DFT results

* tetragonal CoGaGe [P4/nmm, #129], (100) face, 7.8 Å thick film: DFT (PBEsol) magnetic moment per atom 0.00 Bohr magnetons per atom
* WFePt2 [P4/mmm], (110) surface, 5.8 Å film: DFT (PBEsol) work function 4.98 eV
* tetragonal LaCuRhGe2 [I-4m2, #119], (100) face, 8.4 Å thick film: PET-OMAD-S (machine-learned potential) surface energy σ 1.10 J/m²
* A15 Ta3Au [Pm-3n]: HSE06 hybrid DFT density of states within about 0.4 eV of the Fermi energy 0.904 states/eV per atom
* tetragonal PH4I [P4/nmm, #129], two-dimensional (2D) nanosheet, 3-layer: r2SCAN+D3(BJ) ionization potential (IP) 6.97 eV
* NiCu5Al2 [P4/mmm], neutral Ni-on-Cu antisite (next to 4 Al, 6 Cu and 2 Ni), 32-atom cell: r2SCAN meta-GGA average outward breathing displacement of the defect's nearest neighbours -0.014 Å, largest displacement of a host atom 0.064 Å
* AgSn4Sb5 [I4/mmm], Zn substituting for Sn (site 2 of 2), 1 in 20: HSE06 hybrid DFT (remark: doubtful: the cells may differ in a second way, such as a distortion that only some of them made, so their differences needn't come from the stated change) density of states within about 0.4 eV of the Fermi energy 0.408 states/eV per atom
* hexagonal ZnTe [P6422, #181]: r2SCAN meta-GGA a-axis lattice constant 4.297 Å, cell length c 9.724 Å
* PdGa3, film with its surfaces parallel to the (100) planes, thickness of about 8 Å, with substitution of the outermost Ga by Cd: HSE06 hybrid DFT theoretical band gap 0.00 eV
* trigonal Ba3Sr3AgZn2 [P31m, #157], neutral strontium vacancy defect (Vac_Sr), 27-atom cell, chemical potentials of the pure elements: r2SCAN meta-GGA defect formation energy 0.54 eV
* CaZr5N6 [C2/m], (010) surface, 14.6 Å film: HISS theoretical band gap 0.00 eV
* MgInSnBi [P4mm], (110) surface, 9.7 Å film: DFT (PBEsol) work function 3.96 eV
* rhombohedral HgAsP [R3m, #160]: HSE06 hybrid DFT (remark: doubtful: it includes the strain energy of another functional's geometry) enthalpy of formation 0.05 eV/atom
* thortveitite-type Sc2Ge2O7, substitutional lutetium on the scandium site (Lu_Sc), 1-in-8 replacement: HSE06 hybrid DFT theoretical largest energy gap near the Fermi level 6.212 eV, theoretical occupied-unoccupied gap 6.212 eV
* Ag2CuAl4 [Imm2], neutral Ag vacancy (next to 2 Ag, 9 Al and 1 Cu), 35-atom cell, from the pure elements: HSE06 hybrid DFT (remark: doubtful: it includes the strain energy of another functional's geometry) defect formation energy 0.46 eV
* tetragonal Cs5Hg19 [I4/m, #87], substitutional indium on the mercury site (In_Hg) (4-fold site), 1-in-19 replacement: r2SCAN+SOC density of states within about 0.4 eV of the Fermi energy 0.443 states/eV per atom
* hexagonal YAuSi [P63/mmc, #194], neutral yttrium vacancy defect (Vac_Y), supercell of 24 atoms: r2SCAN meta-GGA density of states within about 0.4 eV of the Fermi energy 0.455 states/eV per atom
* monoclinic Ra2CaBi2 [Cc, #9], substitutional cesium on the radium site (Cs_Ra) (5-fold site), 1-in-12 replacement: HSE06 hybrid DFT (remark: doubtful: it includes the strain energy of another functional's geometry) energy of substitution 1.96 eV
* V12IrRh3 [Fm-3]: MACE-MPA-0 (machine-learned potential) bulk modulus B 205 GPa
* monoclinic Nb2TaMo5W [Cm, #8]: r2SCAN+D3(BJ) (remark: doubtful: it includes the strain energy of another functional's geometry) enthalpy of formation -0.10 eV/atom
* tetragonal Hf2InAl [P4/mmm, #123]: r2SCAN+rVV10+SOC V/N 19.7 Å^3/atom
* tetragonal La2Rh4Ge3Si [P-4m2, #115], substitutional silver on the rhodium site (Ag_Rh) (site 1 of 3), 1-in-16 replacement: PET-MAD-S 1.6 (machine-learned potential) energy of substitution 1.66 eV
* Ti3RuPd4 [P4/mmm], (110) surface, 6.7 Å film: HSE06 hybrid DFT work function 4.40 eV
* orthorhombic K2CuPbN6O12 [Fmmm, #69], neutral copper self-interstitial (Cu_i), 44-atom cell, chemical potentials of the pure elements: HSE06 hybrid DFT (remark: doubtful: it includes the strain energy of another functional's geometry) defect formation energy 2.37 eV